Q: What does rev-vdW-DF2 give for Mo(cyclo[CCHCHCHCH]) adsorbed on Mo(111) (remark: this method missed its lab check)?
A: The formation energy (against Mo(s), CH4(g) and H2(g)) is 4.13 eV.

Q: What does LAK on r2SCAN geometries give for a Zn atom (bonded to 4 O; 3.60 Å from the defect) at an O vacancy (charge +2; the missing O was bonded to 1 In and 2 Ga; nearest metals In at 2.0 Å, Ga at 2.6 Å, Ga at 2.7 Å, Zn at 3.1 Å and Zn at 3.3 Å) in amorphous oxide with a metal composition of In:Ga:Zn = 2:1:1 (remark: such values missed their lab check; a learned potential made the glass; the sign means little, as η is near 1)?
A: The quadrupole coupling C_Q of ⁶⁷Zn is 21.9 MHz.

Q: What does r2SCAN+rVV10 give for antipolar orthorhombic (Pbca) Hf0.5Zr0.5O2 with La on 6.25% of the cation sites, Sc on 6.25% of the cation sites and compensating vacancies on 3.12% of the O sites (stress-free, one quasi-random Hf14Zr14La2Sc2O62 cell)?
A: The effective coordination number of Sc is 6.8, the mean bond length of Sc is 2.163 Å, the effective coordination number of O is 3.3 and the mean bond length of O is 2.139 Å.

Q: What does HSE06 ΔSCF on r2SCAN+rVV10 geometries give for an O atom (bonded to H and C; donating an H bond to N) of intact adsorbed acetic acid on clean (10-10) surface of GaN (surface concentration Γ = 1.01 nm⁻²) (remark: not checked against measurements; at best metastable, as a reacted form is lower)?
A: The core-level O 1s binding-energy shift (relative to O bonded to H and C in gaseous AcOH) is -3.76 eV.

Task: estimate the HSE06 + Boltzmann transport with a constant mean free path result for KNi2In9 [No. 191] (at the r2SCAN equilibrium geometry) (remark: the same calculation in r2SCAN missed its lab check; a component's sign depends on the scattering that is assumed).
Answer: ordinary weak-field Hall coefficient at 295 K (negative if electron-like) (field along a) 0.829 ×10⁻¹⁰ m³/C, ordinary weak-field Hall coefficient at 295 K (negative if electron-like) (field along c) -1.91 ×10⁻¹⁰ m³/C and ordinary weak-field Hall coefficient at 295 K (negative if electron-like) (averaged over directions) -0.083 ×10⁻¹⁰ m³/C

Q: What does r²SCAN give for a Si dangling bond (backed by two O and one Ge) near the interface of SiO2 on Ge(001) (1.1 Å into the amorphous SiO2 from interface 2, total charge +1, reaction: Si-H + H in a bond of the channel → bare Si + H2) (remark: one path at one site in one model; the bonds that change differ from those named; more than one step, with one saddle converged; the same calculation in HSE06 missed its lab check)?
A: The energy of the transition state relative to the neutral dangling bond alone, H2 in the gas and a hole at the valence edge of Ge is 1.21 eV.

Q: What does ωB97M-V//ωB97X-D3(BJ) give for gaseous Se(SH)⁺ (triplet, cation of: (sulfanyl)selenium) (remark: the singlet is spin-contaminated, so the true gap may differ much; a ground state's spin is unsure)?
A: The electronic energy of the singlet relative to the triplet is -0.02 eV.

Q: What does r²SCAN give for grain boundary diffusion of N along the Σ7 (321)[-111] symmetric tilt boundary in fcc Rh (remark: this method missed its lab check)?
A: The segregation energy from its most stable site in bulk Rh (negative if bound) is -0.94 eV.

Task: estimate the r2SCAN+rVV10//rev-vdW-DF2 result for CH3CH2CH3 adsorbed on the Si-terminated Mo3Si(110) surface (remark: the same calculation in rev-vdW-DF2 missed its lab check on binding energies).
Answer: harmonic free energy of adsorption at 10 Pa (200 °C) 0.69 eV, harmonic free energy of adsorption at 10 Pa (300 °C) 0.91 eV and harmonic free energy of adsorption at 10 Pa (400 °C) 1.12 eV

Task: estimate the r²SCAN result for an O vacancy in a sandwich of monoclinic HfO2(010) between Mo(110) electrodes (distance to the outermost electrode plane 1.6 Å, interface 1, neighbours: 2 Hf, 2 Mo, sheet density 9.4×10¹³ cm⁻²) (remark: one site in one model; only its sign was checked against measurements).
Answer: shift of the electron barrier (positive if the effective work function rises) 0.04 eV

Task: estimate the RPBE//r2SCAN+rVV10 result for the reaction GeH3C4H9(g) → GeH2C4H9* + H* (dissociative adsorption) at two bonded surface atoms (bare Ge and bare Ge) on otherwise H-covered Ge(110) (1.36 nm² cell) (remark: r2SCAN+rVV10 missed its lab check on barriers).
Answer: activation barrier (from the adsorbed state) 0.87 eV, transition-state energy (relative to the separated reactants) 1.12 eV, reverse barrier 1.83 eV and overall barrier (largest rise from any state to a later one) 1.12 eV

Q: What does optB88-vdW//rev-vdW-DF2 give for the step in which adsorbed RuF5 and adsorbed H react to give adsorbed RuF4 and adsorbed HF on Ru(0001) (remark: this method puts whole depositions too far uphill)?
A: The reaction energy (each species adsorbed separately) is 0.36 eV.

Task: estimate the PBE0-D3(BJ)//ωB97X-D3(BJ) result for gaseous CrO2(OH) (name: hydroxodioxochromium) (remark: not checked against measurements; the double hybrid and the other functionals disagree).
Answer: vertical ionization energy 10.73 eV, adiabatic ionization energy 10.36 eV, vertical electron affinity 2.08 eV and adiabatic electron affinity 2.68 eV

Task: estimate the LAK on r2SCAN geometries result for a Zn atom (bonded to 4 O; 2.99 Å from the defect) at interstitial H (charge -1; as a hydroxyl; nearest metals Zn at 2.4 Å, Zn at 2.4 Å, Zn at 2.4 Å, Zn at 2.9 Å and Zn at 3.0 Å) in InGaZnO4 in the amorphous phase (remark: such values missed their lab check; a learned potential made the glass; metals trap two of the electrons, and in HSE06 such forms are almost never as stable as charge +1; includes a lasting rearrangement of the glass).
Answer: quadrupole coupling C_Q of ⁶⁷Zn 25.9 MHz

Q: What does PBEsol ΔSCF on r2SCAN+rVV10 geometries give for a C atom (in a molecule with no bond to the surface; bonded to 3 H and C; one of 2 alike) of intact adsorbed Hf(MeCp)2Me(OMe) on silanol-terminated SiO2 (α-cristobalite, (101) face) with 4.9 single ≡Si–OH sites per nm² (surface concentration Γ = 0.61 nm⁻²) (remark: its lab check passed, but had no case like this)?
A: The core-level C 1s binding energy (from the vacuum level of the adsorbate-free surface, calibrated to one measured line) is 290.16 eV.

Task: estimate the r2SCAN-D4/SMD//B3LYP-D4 result for aqueous In-N scission with F⁻ as the etching species (In(OH)2(H2O)-NHIn(OH)2(H2O) cluster for InN) (3 additional explicit H₂O, etchant at 1 mol L⁻¹, path starting with binding of the new group at the metal center) (remark: this method missed its lab check; includes the metal's uptake of water; the metal may hold too few waters; forms with a further bridge, which can be much lower, were left out).
Answer: Gibbs energy of the reactant complex relative to the separated reactants (25 °C) -19.1 kJ/mol, Gibbs energy of the first transition state relative to the separated reactants (In-F forms, 25 °C) -0.7 kJ/mol, Gibbs energy of the intermediate relative to the separated reactants (with the bond whole and a new group other than water on the metal, 25 °C) -45.5 kJ/mol, Gibbs energy of the second transition state relative to the separated reactants (In-N breaks, 25 °C) 24.6 kJ/mol and Gibbs energy of the product complex relative to the separated reactants (25 °C) -15.0 kJ/mol